Simulation summary

We ran rMS-RPBEl on the (101) surface of BaRh2B2 (space group I4/mmm) (3.7 Å film) and found that its work function Φ is 3.86 eV.
We ran r2SCAN on Zn(Ga) in PdNiGa (space group P4/nmm) (1 out of 8) and found that its energy of substitution is 0.82 eV.
We ran MACE-MPA-0 (machine-learned potential) on AgIn₄Bi (space group Pm) and found that its G_VRH is 5.73 GPa, its polycrystalline Young's modulus (Hill) is 16.36 GPa and its Poisson's ratio (Hill) is 0.426.
When As(N) (site 1 of 3) in Mg₂TiSiN₄ (space group Pmn2₁) (1 out of 16) is calculated with HLE17, the calculated widest band gap in the vicinity of the Fermi level is 1.503 eV and the calculated energy of the lowest unoccupied state relative to the highest occupied state is 1.503 eV.
When Hf₃Ti₉Ga₄N₂ (space group Fmmm) is calculated with PET-OMAD-S (machine-learned potential), the bulk modulus K is 127 GPa.
When Co₃Si (1 0 0) (space group Pmmn) (7.9 Å thick) is calculated with PBEsol+DMFT, the maximum long-time d-shell magnetic moment in the paramagnetic phase is 0.659 μB, the largest unscreened (instantaneous) d-shell local moment is 1.552 μB and the quasiparticle mass enhancement is 1.996.
When neutral Vac(Pt) (next to 1 S, 3 Se and 2 Te) in Pt₄SSe₅Te₂ (space group Pm) (24-atom host supercell, chemical potentials taken from the elemental phases) is calculated with LDA (remark: doubtful: it includes the strain energy of another functional's geometry), the E_f is 2.80 eV.
We ran r2SCAN+rVV10 on neutral Vac(S) (site 2 of 4) in KCr₅S₈ (space group C2/m) (28-atom host supercell, chemical potentials taken from the elemental phases) (remark: not the ground state; doubtful: it includes the strain energy of another functional's geometry) and found that its E_f is 3.95 eV.
When neutral Mn(Sr) in SrCaMnO₄ (space group I4mm) (28-site supercell) is calculated with HSE06, the calculated widest band gap in the vicinity of the Fermi level is 1.986 eV, the calculated energy of the lowest unoccupied state relative to the highest occupied state is 1.986 eV, the cell spin magnetic moment is 5 μB and the maximum site-projected spin moment is 4.317 μB.
When NbPtS₂TeSe (space group P1) is calculated with GAM, the calculated band gap is 0.00 eV.
We ran optPBE-vdW on MoWNi₄Si₆ (space group Pm) and found that its ΔHf is -0.35 eV per atom.
We ran HSE06+D3 on a 2D form of InGeS₃ (space group P3̄1m) (1 ML) and found that its ⟨dNN⟩ is 2.308 Å, its geometric thickness (center to center of the outermost atoms) is 3.368 Å and its length of lattice vector a is 6.286 Å.
When Hg2PoTe (space group P4/mmm) is calculated with PET-MAD-S 1.6 (machine-learned potential), the Debye temperature from elastic constants is 140.2 K.
We ran PET-OMat-S (machine-learned potential) on neutral Tl(Ag) in Na₂AgTlF₆ (space group R3) (40-atom host supercell, chemical potentials taken from the elemental phases) and found that its E_f is -1.48 eV.
When LaRuSbO₆ (112̄0) (space group P312) (10.5 Å thick) is calculated with N12 (remark: doubtful: it includes the strain energy of another functional's geometry), the γ_surf is 1.04 J m⁻².
When Mg₄IrPtAl₂ (space group P6̄m2) is calculated with PET-OMat-S (machine-learned potential) (remark: without LO-TO splitting), the top zone-centre optical mode is 342 cm-1.
We ran HSEsol on LaPdSb₂ (1 0 0) (space group P4/nmm) (6.7 Å thick) and found that its DOS near EF (about ±0.2 eV) is 0.581 states/eV per atom.
When Hf₂SnS₆ (space group P3̄1m) is calculated with PET-OMat-S+D3(BJ) (machine-learned potential), the G_VRH is 25.28 GPa, the polycrystalline Young's modulus (Hill) is 63.02 GPa, the single-crystal elastic constant C11 is 125.3 GPa, the single-crystal elastic constant C12 is 37.63 GPa, the single-crystal elastic constant C13 is 13.12 GPa and the single-crystal elastic constant C33 is 46.74 GPa.
When Sr₂Ir₂CuSi₃ (0 1 0) (space group Amm2) (4.2 Å thick) is calculated with PBEsol, the DOS near EF (about ±0.2 eV) is 0.403 states/eV per atom.
We ran PBEsol on FrNbF₆ (space group R3̄) and found that its calculated band gap is 5.64 eV.
We ran PBEsol on Al(Sn) in CoPt₉Sn₂ (space group P4/mmm) (1 out of 4) (remark: not the ground state) and found that its DOS near EF (about ±0.4 eV) is 0.843 states/eV per atom, its spin polarization near the Fermi level is -28.17 %, its cell spin magnetic moment is 7.393 μB and its maximum site-projected spin moment is 2.230 μB.
When PdNiZn5 (space group P4/mmm) is calculated with TASK, the DOS near EF (about ±0.4 eV) is 0.307 states/eV per atom.
We ran HSE06 on Mg₂Hf₂Pt₃ (space group R3̄m) (remark: doubtful: it includes the strain energy of another functional's geometry) and found that its ΔHf is -1.01 eV per atom.
When Sn(Pb) (site 2 of 7) in Pb₇S₃Se₃Te (space group Cm) (1 out of 21) is calculated with LDA (remark: doubtful: it includes the strain energy of another functional's geometry), the energy of substitution is 0.25 eV.
When In₆Al₃GaP₄As₆ (space group Pm) is calculated with PBEsol, the average electron effective mass is 0.04 m_0.
We ran GW (G0W0@PBEsol) on MgPbSSe (112̄0) (space group P6̄m2) (6.0 Å thick) and found that its calculated band gap is 1.70 eV.
When MgCdS₂ (0 1 0) (space group Cm) (8.1 Å thick) is calculated with HSE06, the γ_surf is 0.50 J m⁻².
When SrCaMg4Al4N8 (space group P1) is calculated with HSE06, the onset energy of strong light absorption (abs. coeff. 10/μm) is 4.647 eV, the optical reflectance for 589 nm light is 13.18 %, the real part of the complex refractive index at 589 nm is 2.140, the extinction coefficient at 589 nm is 0.000, the real part of the complex refractive index at 193 nm is 2.487 and the extinction coefficient at 193 nm is 1.084.
When Ru₅Ni₂ (101̄1) (space group R3̄m) (11.4 Å thick) is calculated with r2SCAN, the DOS near EF (about ±0.2 eV) is 1.274 states/eV per atom.
When As substituting for Co (12-fold site) in Co2Al5 (space group P63/mmc) (1 in 8) is calculated with HSE06, the DOS near EF (about ±0.4 eV) is 0.205 states/eV per atom.
When a film, in (100) orientation, of SrPtAuSn₂ (film thickness ~9 Å, plane indexed on the ordered lattice, Pb replacing the outermost Sn atoms) is calculated with WC, the calculated band gap is 0.00 eV.
We ran r2SCAN+D3(BJ) on Sc₄AgCu (space group P4/mmm) and found that its net magnetic moment μ is 0.48 μB per atom.